formula	symmetry	system	functional	remark	result
CrP	-	(100)-oriented slab, approximately 8 Å thick	PBE	-	calculated E_gap 0.00 eV
LaNbO4	#88	Sn_Nb, substitution level 1/4	AM05	doubtful	cell spin magnetic moment 0.005 μB; highest spin moment of any atom 0.001 μB